DFT results

CoRhSb6 in C2/m
functional: DFT (r2SCAN)
calculated least direct gap with spin-orbit coupling: 0.05 eV